First-principles data

C15 ZrFe₂ [#227], tantalum at the zirconium position, 12.5% Ta doping by PBEsol => lattice constant a 6.912 Å, mean distance from the doped site to its 16 nearest neighbours 2.877 Å, change in volume per atom -1.011 %